the gas-phase protolysis Ta((CH3)3CN)(N(CH3)2)3 + HCOOH → Ta((CH3)3CN)(N(CH3)2)2(HCOO) + HN(CH3)2; ωB97X-D3(BJ); length of the reacting Ta–N bond in the first reactant: 2.00 angstrom; MBO(Ta–N) for the reacting bond in the first reactant: 1.06; Hirshfeld charge of Ta in the first reactant: 0.67 e; internuclear distance of the reacting H–O bond in the second reactant: 0.97 angstrom; MBO of the reacting H–O bond in reactant 2: 0.95